First-principles data

compound  system  functional  remark  result
amorphous InGaZnO4  O atom (bonded to 3 Ga; 3.67 Å from the defect) at an O vacancy holding one H (charge +1; as H on metal; the missing O was bonded to 1 In and 2 Ga; nearest metals Ga at 1.9 Å, Ga at 2.1 Å, In at 2.3 Å, Zn at 2.8 Å and Zn at 3.1 Å)  DFT (r2SCAN)  not checked against measurements; a learned potential made the glass; includes a lasting rearrangement of the glass; without the cell's charged background, about 0.2 eV higher per unit of positive charge; with the core hole its sign may differ  initial-state ΔBE(O 1s) vs. the O mean in the defect-free film -0.20 eV; initial-state chemical shift of the O 1s XPS binding energy from the same atom's defect-free value -0.28 eV
amorphous SiO2 with 4.1 OH per nm²  (1-ethyl-1,4-cyclohexadiene)(ethylbenzene)ruthenium adsorbed on a full inhibitor layer of (dimethylamino)trimethylsilane (bound by SiMe3(NMe2) + H* → SiC3H9* + C2H7N; 2.8 per nm²), 1.45 nm² cell, gas at 10 Pa  transition-state theory on HSE06-D3(BJ)//r2SCAN+rVV10  not checked against measurements; crowded by its periodic images; one patch of a glass that a learned potential made; the slab has a lower form; with estimated vibrations  log10 of the equilibrium fractional coverage of the molecular (non-dissociated) precursor state at 250 °C, ignoring its reactions -9.2